DFT results

harmonic transition-state theory on r²SCAN+rVV10//rev-vdW-DF2 run on HF* + O* -> OH* + F* step on the Ir(111) slab (remark: the same calculation in rev-vdW-DF2 missed its lab check on barriers; a lower minimum than the products' lies just after the saddle) finished: log10 of the backward rate constant in s⁻¹ (300 °C, per site at unit coverages) = 13.1
harmonic transition-state theory on RPBE//rev-vdW-DF2 run on reaction AlH2(Me-amd)* → AlH(Me-amd)* + H* on Al/Sc-terminated Al3Sc(111), Me-amd: N,N'-dimethylacetamidinate (remark: no saddle, as the path falls straight to the products) finished: log10 of the backward rate constant in s⁻¹ (300 °C, per site at unit coverages) = -3.8, log10 of the reaction probability per collision from the gas (300 °C) = -11.1